First-principles data

According to MS2, W2ReO9 in Cmmm has a density of states within about 0.4 eV of the Fermi level of 0.136 states/eV per atom. According to DFT-PBEsol, Ba3IrMn2O9 in R3m has a volume of 13.0 Å³ per atom.